compound; symmetry; method; mean spin-splitting energy ⟨ΔE⟩ at E_F (r²SCAN) [meV]
ZnNb2SbTe3; Pm; r²SCAN with spin-orbit coupling; 47
hexagonal TaSi2; -; r²SCAN with spin-orbit coupling; 70
Hf3TiN2; Amm2; r²SCAN with spin-orbit coupling; 28
Y4Ni3Ge; Pmm2; r²SCAN with spin-orbit coupling; 12
ScHf2Ga3; Amm2; r²SCAN with spin-orbit coupling; 36